crystal  space group  system  functional  result
Ca2Rh3Zn  R-3m  -  DFT-PBEsol  calculated band gap 0.00 eV
La4ZnAg2In  R-3m  -  hybrid DFT (HSE06)  DOS within ~0.2 eV of E<sub>F</sub> 0.646 states/eV per atom
Ge<sub>3</sub>Si<sub>4</sub>C<sub>5</sub>  P3m1  -  DFT (r2SCAN)  lattice constant a 3.052 Å; unit-cell edge length c 18.82 Å; density 4.268 g/cc; average nearest-neighbor distance ⟨d<sub>NN</sub>⟩ 1.945 Å
Ti<sub>2</sub>FePdSb<sub>2</sub>  I-42d  10 GPa  DFT (r2SCAN)  volume 17.1 A^3/atom